At the PBEsol on HSE06 geometries level, Ni_Ga in wurtzite GaN [P63mc, #186] (charge 0, spin 3/2, about C3v symmetry, nucleus: Ga with 4 N at 1.94 to 1.96 Å, 3.17 Å from the atom with the most spin, mean of 3 alike, the lower in isotropic coupling's size of 2 such) (remark: the isotropic part lacks core polarization) shows an isotropic hf interaction constant a of ⁶⁹Ga of -0.73 MHz and a ⁶⁹Ga anisotropic hyperfine parameter b (A∥ = a + 2b) of 1.17 MHz.